Calculated properties

formula; space group; case; method; remark; result
neutral Sn atom interacting with a neutral Os atom in vacuum; -; lowest-energy state found, classical scattering from the repulsive branch, as a function of c.m. collision energy; scalar-relativistic ωB97M-V; not checked against measurements; "momentum-transport cross section for collisions at 100 eV 5.59 Å²; momentum-transport cross section for collisions at 300 eV 3.65 Å²; momentum-transport cross section for collisions at 1000 eV 2.11 Å²; momentum-transport cross section for collisions at 3000 eV 1.19 Å²"
a free-standing (011) film of 8 cation layers cut from polar orthorhombic (Pca21) ZrO2; -; polar axis c, at -3% biaxial strain, bare, faces named by its polarization as cut; r2SCAN+rVV10; "not checked against measurements; the film left that phase as it relaxed, and what it became depends on the search"; "(E_slab − N·E_bulk)/(2A), with E_bulk at the same strain as the slab 1.462 J m-2; ΔE vs. unstrained bulk m-phase (P21/c) 513.7 meV per cation; vacuum-level shift on going from the negatively to the positively polarised face 0.02 eV"
cubic GaAs; -; arsenic-site hydrogen, μ_i = μ_i(pure element) for every species; rev-vdW-DF2 with HSE06 band edges; not checked against measurements; "E_form (E_F at midgap) 2.79 eV; ground-state defect charge for E_F − E_V = E_g/2 0.00 e"
clean molybdenum (110) surface; -; ordered monolayer of the phosphonic acid C11H23O3P (R-PO(OH)2 → RPO3H* + ½ H2, R = undec-10-enyl), grafting density 4.77 molecules/nm², 1 per simulation cell; rev-vdW-DF2; this kind of calculation missed its lab check; monolayer thickness d between the uppermost atoms of the uncoated substrate and of the molecules, neglecting H 14.8 angstrom
zinc indium gallium oxide (ZnInGaO4); R3m, no. 160; indium-site tin, ordered model, q = +1; GGA-PBEsol; -; "minimum principal value of the onsite force-constant tensor Φ_ii of the tin atom 15.6 eV/Å²; intermediate principal value of the onsite force-constant tensor Φ_ii of the tin atom 25.4 eV/Å²; largest eigenvalue of the on-site force-constant matrix of Sn 25.4 eV/Å²"
ZrTiAs; I4/mmm; r2SCAN structure; HSE06 + Boltzmann transport with a constant mean free path; not checked against measurements; "orbital contribution to the transverse MR ratio (3-axis avg., B·λ = 100 T·nm) 2.7 %; orbital contribution to the transverse MR ratio (3-axis avg., B·λ = 1000 T·nm) 72 %; orbital magnetoresistance with field parallel to current (average of three axes, B times mean free path = 100 T nm) 1.4 %; orbital magnetoresistance with field parallel to current (average of three axes, B times mean free path = 1000 T nm) 26 %"
pristine Ru(0001); -; band of the antisymmetric C-H stretch of CH3 bonded to N (2 modes per cell) at the reacting site before the step NMe2* + H* → HNMe2 (earlier: HNMe2 dissociates at a bond to H), 1.0 nm² surface cell; GGA-PBEsol; such values missed their lab check in r2SCAN+rVV10; ω_harm (intensity-weighted mean) 2973 1/cm
reaction of [Cu(H2O)6]²⁺ with C7H5O2⁻ in water to give [Cu(C7H5O2)(H2O)5]⁺ and H2O; -; ligand, in any protonation state: benzoate; ωB97M-V/C-PCM//B3LYP-D4 with no outer waters; the same calculation in ωB97M-V/SMD missed its lab check; log K for binding at 25 °C 14.4